First-principles data

With DFT-r2SCAN, we obtain for Bi substituting for Se (next to 4 Cu) in Cu4TeSe5 (Pmmn) (1 in 20) a lattice parameter a of 7.675 Å, a unit-cell parameter b of 8.356 Å, a c of 6.634 Å, an average of the 4 shortest interatomic distances from the doping site of 2.677 Å and a relative change in mean atomic volume of 1.472 %. With HISS, we obtain for the MgNb2S4 (001) surface (Pnnm, no. 58) (5.0 Å film) (remark: doubtful: it includes the strain energy of another functional's geometry) a surface energy per unit area of 1.4 J m⁻². With PBE0@PBE, we obtain for the vacancy-ordered double perovskite Cs2SnBr6 (111) surface (Fm-3m, no. 225) (12.5 Å film) a computed band gap of 3.5 eV. With HISS, we obtain for Ti4CdCu (Pmmn) a density of states within about 0.4 eV of the Fermi energy of 0.438 states/eV per atom.